First-principles data

crystal & symmetry & system & method & remark & e²Qq/h of ¹¹⁵In [MHz] & η$_{Q}$ & atomic spin population (Voronoi partitioning) [electrons] & local s-channel spin population (PAW-sphere projection) [electrons] & p-projected spin magnetization within the atom's PAW sphere [electrons] & d-orbital spin population in the atom's PAW sphere [electrons] \\
\hline
c-In$_{2}$O$_{3}$ & - & substitutional Al impurity at the In site adjacent to a substitutional N impurity at the O site, charge +2, spin 1/2, on the In site with 6 O at a mean 2.19 Å, about C1 symmetry, nucleus: In with 5 O at 2.10 to 2.17 Å, 3.04 Å from the atom with the most spin & DFT-HSE06 & - & 329 & 0.19 & 0.011 & -0.001 & 0.002 & 0.003 \\
monoclinic HfO2 & P21/c & In on Hf's site next to Y on Hf's site, charge -1, spin 1/2, about C1 symmetry, nucleus: In with 7 O at 2.08 to 2.50 Å, part of the defect, 2.5 Å from the atom with the most spin & DFT-HSE06 & this charge is never the stable one & 154 & 0.41 & -0.002 & -0.005 & -0.004 & 0.004 \\